{"compound": "monoclinic ZnBr3", "space_group": "No. 5", "method": "LDA", "hole mass (harmonic mean over directions) [m_e]": 1.768}
{"compound": "orthorhombic Cu2CdSnSe3Te", "space_group": "No. 40", "method": "r2SCAN", "density [g/cm³]": 5.772, "mean distance to the nearest neighbour [Å]": 2.494, "lattice constant a [Å]": 8.414, "lattice constant b [Å]": 8.431, "lattice constant c [Å]": 11.72}
{"compound": "Mn2CoPt2Ni", "space_group": "P4mm", "method": "PBEsol", "remark": "not the ground state", "calculated band gap [eV]": 0.00}
{"compound": "trigonal dithallium sulfide (Tl2S)", "space_group": "No. 164", "method": "PET-OMAD-S (machine-learned potential)", "elastic constant C44 [GPa]": 15.86, "Poisson's ratio (Hill average)": 0.330, "longitudinal speed of sound in a polycrystal [km/s]": 1.921, "transverse speed of sound in a polycrystal [km/s]": 0.967, "elastic Debye temperature [K]": 104.7}
{"compound": "orthorhombic Cr3Fe5", "space_group": "No. 65", "method": "PBEsol", "remark": "doubtful", "density of states within about 0.2 eV of the Fermi level [states/eV per atom]": 1.089, "spin polarisation near the Fermi level [%]": -18.94, "largest spin moment on one atom [μB]": 0.959}
{"compound": "hexagonal VSn", "space_group": "No. 191", "system": "(10-10) plane strained biaxially by -1%", "method": "PBEsol", "density of states within about 0.2 eV of the Fermi level [states/eV per atom]": 0.804, "energy relative to the unstrained cell [meV/atom]": 3.028, "mean in-plane stress, positive in tension [GPa]": -2.491}
{"compound": "Fe3CoSi4", "space_group": "R3", "system": "+3.6% biaxial strain in the (0001) plane, other dimensions held", "method": "OFR2", "density of states within about 0.2 eV of the Fermi level [states/eV per atom]": 0.535, "spin polarisation near the Fermi level [%]": -64.88, "largest spin moment on one atom [μB]": 1.042}
{"compound": "trigonal ZrPt3Se5Te3", "space_group": "No. 156", "system": "+0.75% [11-20]/[1-100] shear strain", "method": "HSE06", "calculated band gap [eV]": 0.00}
{"compound": "tetragonal Ni7Al", "space_group": "No. 139", "method": "EAM (force field)", "lowest optical phonon at the zone centre (negative if imaginary) [cm⁻¹]": 142.2}
{"compound": "trigonal Ni2PdCuSn4", "space_group": "No. 164", "method": "SevenNet-l3i5 (machine-learned potential)", "volume [Å³/atom]": 18.6}
{"compound": "tetragonal Ga4AlP5", "space_group": "No. 119", "method": "r2SCAN", "hole mass (harmonic mean over directions) [m_e]": 0.255}
{"compound": "C3IN", "space_group": "P21/m", "system": "on the lattice of C3BrN", "method": "SCAN+rVV10", "calculated band gap [eV]": 3.30}
{"compound": "rhombohedral Zr2AuGa3", "space_group": "No. 166", "method": "PET-OMat-S (machine-learned potential)", "lowest optical phonon at the zone centre (negative if imaginary) [cm⁻¹]": 40.38}
{"compound": "trigonal Al2B6N5P3", "space_group": "No. 156", "system": "uniaxially strained by +2% along [1-100], zero transverse strain", "method": "TM", "onset of strong absorption (10 per μm) [eV]": 3.373, "reflectance at 589 nm [%]": 23.28, "refractive index at 589 nm": 2.864, "extinction coefficient at 589 nm": 0.030, "refractive index at 193 nm": 3.085, "extinction coefficient at 193 nm": 1.590}
{"compound": "orthorhombic LiGe2P3", "space_group": "No. 44", "method": "HSE06", "bulk modulus [GPa]": 61}
{"compound": "MgPbSe2", "space_group": "C2/m", "method": "PBEsol", "volume [Å³/atom]": 24.4}